Calculated properties

Task: estimate the ωB97M-V//ωB97X-D3(BJ) result for the gas-phase dissociation GaO2⁺ → GaO⁺ + O (remark: not checked against measurements; unsure, as CCSD(T) disagrees; a ground state's spin is unsure).
Answer: D(0 K) 2.46 eV

Task: estimate the ωB97M-V//ωB97X-D3(BJ) result for the gas-phase reaction GeH3(NCO)⁻ → GeH2(NCO)⁻ + H (remark: not checked against measurements).
Answer: D(0 K) 1.08 eV

Task: estimate the ωB97M-V//ωB97X-D3(BJ) result for gas-phase cleavage of SnF2(OH)2⁺ into SnF2(OH) and OH with charge retention on OH (remark: not checked against measurements).
Answer: D(0 K) 5.01 eV

Task: estimate the ωB97M-V//ωB97X-D3(BJ) result for the gas-phase fragmentation of SiF(NCO)⁺ to F⁺ and neutral Si(NCO) (remark: not checked against measurements).
Answer: D(0 K) 14.00 eV

Q: What does ωB97M-V//ωB97X-D3(BJ) give for gas-phase cleavage of S(NH2)2⁺ into H2NS and NH2 with charge retention on NH2 (remark: not checked against measurements)?
A: The D(0 K) is 5.63 eV.

Task: estimate the ωB97M-V//ωB97X-D3(BJ) result for the gas-phase dissociation Si(OEt)⁺ → Si + OEt⁺ (rearranged) (remark: not checked against measurements).
Answer: D(0 K) 4.90 eV

Task: estimate the ωB97M-V//ωB97X-D3(BJ) result for the gas-phase dissociation TiCl4(OMe2)⁻ → TiCl3(OMe2)⁻ + Cl (remark: not checked against measurements; far from the other functionals).
Answer: D(0 K) 4.24 eV

Task: estimate the ωB97M-V//ωB97X-D3(BJ) result for the gas-phase fragmentation of ReF6⁺ to F⁺ and neutral ReF5 (remark: not checked against measurements).
Answer: D(0 K) 10.03 eV

Q: What does ωB97M-V//ωB97X-D3(BJ) give for the gas-phase dissociation AlMe(OEt)⁻ → AlMe + OEt⁻ (remark: not checked against measurements)?
A: The D(0 K) is 2.79 eV.

Task: estimate the ωB97M-V//ωB97X-D3(BJ) result for the gas-phase dissociation Co(SiCl3)(CO)⁺ (rearranged) → Co(CO)⁺ + SiCl3 (remark: not checked against measurements).
Answer: D(0 K) 2.17 eV

Task: estimate the ωB97M-V//ωB97X-D3(BJ) result for the gas-phase dissociation ZrCpH2⁻ → ZrCpH + H⁻ (remark: not checked against measurements).
Answer: D(0 K) 2.92 eV

Task: estimate the ωB97M-V//ωB97X-D3(BJ) result for AlCl(AsH3)⁻(g) → AlCl⁻(g) + AsH3(g) (remark: not checked against measurements).
Answer: D(0 K) 0.12 eV

Task: estimate the ωB97M-V//ωB97X-D3(BJ) result for the gas-phase reaction IF7⁻ → IF6⁻ + F (remark: not checked against measurements; unsure, as CCSD(T) disagrees).
Answer: D(0 K) 1.16 eV

Task: estimate the ωB97M-V//ωB97X-D3(BJ) result for the gas-phase dissociation ZrO(OH)2⁻ → Zr(OH)2⁻ + O (remark: not checked against measurements).
Answer: D(0 K) 7.86 eV

Q: What does ωB97M-V//ωB97X-D3(BJ) give for the H⁻ + SiH(SiH3)2 dissociation channel of isolated Si3H8⁻ (remark: not checked against measurements; the ion is at best metastable)?
A: The D(0 K) is 2.78 eV.

Q: What does ωB97M-V//ωB97X-D3(BJ) give for the O⁻ + ReF dissociation channel of isolated ReOF⁻ (remark: not checked against measurements; a ground state's spin is unsure)?
A: The D(0 K) is 7.21 eV.

Task: estimate the ωB97M-V//ωB97X-D3(BJ) result for the gas-phase fragmentation [SnCl3(OAc)]⁺ (rearranged structure) → [SnCl2(OAc)]⁺ + Cl (remark: not checked against measurements).
Answer: D(0 K) 0.87 eV

Q: What does ωB97M-V//ωB97X-D3(BJ) give for the gas-phase dissociation Mo(iPrCp)2⁻ → Mo(iPrCp) + iPrCp⁻ (remark: not checked against measurements)?
A: The D(0 K) is 4.39 eV.

Q: What does ωB97M-V//ωB97X-D3(BJ) give for the gas-phase dissociation C2F5CN⁺ (much stretched) → C2F5⁺ + CN (parent molecule: pentafluoropropionitrile) (remark: not checked against measurements; DFT may falsely share the charge between the ion's pieces)?
A: The D(0 K) is 1.86 eV.

Q: What does ωB97M-V//ωB97X-D3(BJ) give for the gas-phase dissociation WF5(SMe)⁻ → WF5⁻ + SMe (remark: not checked against measurements; far from the other functionals)?
A: The D(0 K) is 3.06 eV.

Task: estimate the ωB97M-V//ωB97X-D3(BJ) result for the gas-phase dissociation of the weakly bound complex CHClBrI⁻ into CHClBr and I⁻ (remark: not checked against measurements).
Answer: D(0 K) 0.41 eV

Task: estimate the ωB97M-V//ωB97X-D3(BJ) result for the gas-phase dissociation Htfac⁺ (rearranged) → tfac + H⁺ (parent molecule: trifluoroacetylacetone (enol), tfac: the neutral radical of the trifluoroacetylacetonato ligand) (remark: not checked against measurements).
Answer: D(0 K) 8.19 eV

Q: What does ωB97M-V//ωB97X-D3(BJ) give for the gas-phase dissociation SiH3(CF3)⁻ → SiH3 + CF3⁻ (remark: not checked against measurements; the ion is at best metastable)?
A: The D(0 K) is 1.40 eV.

Task: estimate the ωB97M-V//ωB97X-D3(BJ) result for AlCl(NH2)⁻(g) → AlCl(g) + NH2⁻(g) (remark: not checked against measurements).
Answer: D(0 K) 3.42 eV